Computed values

## orthorhombic Cu₂GeSe₃, -1% (001) biaxial strain
DFT (PBEsol) results
wavenumber of the lowest-lying optical phonon at the Brillouin zone centre (negative if imaginary): 51.49 cm⁻¹

## chalcopyrite CdGeAs₂, -1.5% uniaxial deformation along [110]
DFT (r2SCAN) results
wavenumber of the lowest-lying optical phonon at the Brillouin zone centre (negative if imaginary): 46.12 cm⁻¹

## delta′-NbN (P6₃/mmc)
DFT (PBEsol) results
wavenumber of the lowest-lying optical phonon at the Brillouin zone centre (negative if imaginary): 178.3 cm⁻¹
phonon resistivity ρph perpendicular to c at T = 300 K: 15.86 micro-ohm cm
phonon contribution to the c-axis resistivity at 300 K: 12.72 micro-ohm cm
λep: 0.186
electronic mean free path ℓ at 300 K: 15.44 nm
experiment: NbN (cubic, Fm-3m): resistivity 58 μΩ cm; NbN (phase not stated): resistivity 58 μΩ cm, electron–phonon coupling constant 0.95 (femtosecond pump-probe reflectivity)

## Cu2 Ni1 Rh1 (Fm-3m)
DFT (PBEsol) results
wavenumber of the lowest-lying optical phonon at the Brillouin zone centre (negative if imaginary): 169.7 cm⁻¹

## CuGePSe (R3m)
DFT (r2SCAN) results
wavenumber of the lowest-lying optical phonon at the Brillouin zone centre (negative if imaginary): 64.27 cm⁻¹

## wurtzite AlN
DFT (PBEsol) results
wavenumber of the lowest-lying optical phonon at the Brillouin zone centre (negative if imaginary): 235.4 cm⁻¹
average high-frequency dielectric constant: 4.563
n∞ (orientational average): 2.136
extraordinary minus ordinary refractive index: 0.054
experiment: electronic permittivity 4.6, refractive index 2.11 (at 1550 nm, 300 K)

## TiNbO4 (I-4m2), +2% uniaxial strain along [001], other dimensions held
SevenNet-0 (machine-learned potential) results
wavenumber of the lowest-lying optical phonon at the Brillouin zone centre (negative if imaginary): 78.17 cm⁻¹

## Al2 Au1 Ti1 (P4/mmm)
MACE-MPA-0 (machine-learned potential) results
wavenumber of the lowest-lying optical phonon at the Brillouin zone centre (negative if imaginary): 111.1 cm⁻¹